DFT results

1. Au6AgSn8 (R-3): GGA-PBEsol density of states within about 0.4 eV of the Fermi level 0.401 states/eV per atom, shear modulus (Hill average) 5.71 GPa, Young's modulus (Hill average) 16.71 GPa, elastic constant C11 81.92 GPa, elastic constant C12 74.40 GPa, elastic constant C13 68.07 GPa
2. LaYNi4Ga2 (P-6m2), substitutional zinc impurity at the nickel site (Zn_Ni) (next to 3 Ga, 1 La, 3 Ni and 3 Y), 1/16 substitution: r²SCAN (remark: doubtful: the result may have an error that comes from the set-up or the analysis) mean distance from the doped site to its 10 nearest neighbours 2.758 Å
3. MgCo2V2O8 (C2/m): PBEsol+DMFT largest lasting moment of a d shell in the paramagnet 2.822 μB, largest instantaneous moment of a d shell 2.859 μB
4. Y2CS (R-3m), neutral vacant sulfur site (Va_S), supercell size: 28 atoms, reference: pure elements: GGA-PBEsol formation energy 4.40 eV